Simulation summary

[PET-OMat-S (machine-learned potential)] Ba₃CaSn₂Bi₂ (Fmmm): isotropic shear modulus μ (Hill approximation) = 10.57 GPa, E_Hill = 28.15 GPa, highest Gamma-point phonon wavenumber of the calculated cell = 125.9 cm⁻¹, Poisson's ratio (Voigt–Reuss–Hill average) = 0.331, isotropic aggregate VP = 2.581 km s⁻¹, shear sound speed (polycrystalline) = 1.297 km s⁻¹
[r²SCAN] Gd₂Si₂O₇ (C2/m): isotropic shear modulus μ (Hill approximation) = 54.92 GPa, E_Hill = 145.9 GPa, maximum site-projected spin moment = 6.921 Bohr magnetons, Poisson's ratio (Voigt–Reuss–Hill average) = 0.328, isotropic aggregate VP = 6.296 km s⁻¹, shear sound speed (polycrystalline) = 3.184 km s⁻¹
[PET-OMat-S (machine-learned potential)] Ag₂ScGe (P4/mmm): isotropic shear modulus μ (Hill approximation) = 22.08 GPa, E_Hill = 60.61 GPa, elastic stiffness coefficient c11 = 109.0 GPa, elastic stiffness coefficient c12 = 97.27 GPa, elastic stiffness coefficient c13 = 55.38 GPa, elastic stiffness coefficient c33 = 96.35 GPa
[MACE-MPA-0 (machine-learned potential)] NbNi4 (I4/m): isotropic shear modulus μ (Hill approximation) = 84.20 GPa, E_Hill = 222.5 GPa, elastic stiffness coefficient c11 = 291.0 GPa, elastic stiffness coefficient c12 = 153.7 GPa, elastic stiffness coefficient c13 = 172.1 GPa, elastic stiffness coefficient c33 = 293.6 GPa
[PET-OMat-S (machine-learned potential)] ZnCd₅Se₂Te₄ (P3m1): isotropic shear modulus μ (Hill approximation) = 14.77 GPa, E_Hill = 39.25 GPa, elastic stiffness coefficient c11 = 58.43 GPa, elastic stiffness coefficient c12 = 30.52 GPa, elastic stiffness coefficient c13 = 24.25 GPa, elastic stiffness coefficient c33 = 68.43 GPa
[GGA-PBEsol] MgMn₃STe₃ (Amm2) (remark: not the ground state): isotropic shear modulus μ (Hill approximation) = 12.29 GPa, E_Hill = 33.78 GPa, maximum site-projected spin moment = 4.376 Bohr magnetons, Poisson's ratio (Voigt–Reuss–Hill average) = 0.374, isotropic aggregate VP = 3.725 km s⁻¹, shear sound speed (polycrystalline) = 1.669 km s⁻¹
[EAM (force field)] TiCoAl (I4mm) (remark: doubtful: it relaxed to a cell whose proportions differ from the given one's by over 8%): isotropic shear modulus μ (Hill approximation) = 42.61 GPa, E_Hill = 112.6 GPa, elastic stiffness coefficient c11 = 178.9 GPa, elastic stiffness coefficient c12 = 57.78 GPa, elastic stiffness coefficient c13 = 90.47 GPa, elastic stiffness coefficient c33 = 117.6 GPa
[Stillinger-Weber (force field)] Cd₂Hg₂SeSTe₂ (Pm): isotropic shear modulus μ (Hill approximation) = 20.01 GPa, E_Hill = 52.83 GPa, highest Gamma-point phonon wavenumber of the calculated cell = 332.2 cm⁻¹, E_mix (ref. CdHgSeTe and CdHgSTe, both Pm) = -2.530 meV/atom, Poisson's ratio (Voigt–Reuss–Hill average) = 0.320, isotropic aggregate VP = 3.312 km s⁻¹